First-principles data

Calculations on an In atom (neighbours O at 2.06, 2.12, 2.13, 2.18 and 2.20 Å; nearest metal Ga at 3.01 Å; 4.63 Å from the defect) at an O vacancy (charge +1; the missing O was bonded to 2 Ga and 1 Zn; nearest metals Ga at 1.7 Å, Ga at 1.9 Å, Zn at 2.3 Å, Ga at 3.6 Å and In at 3.8 Å) in InGaZnO4 (amorphous, low density, 4.75 g/cm³) with LAK on r2SCAN geometries (remark: a learned potential made the glass; this form is never the stable one in HSE06) yield an atomic s spin population ρ_s in the PAW sphere of 0.004 electrons, a n_p↑ − n_p↓ within the atomic PAW sphere of 0.004 electrons and a d-projected spin population within the atomic PAW sphere of 0.001 electrons.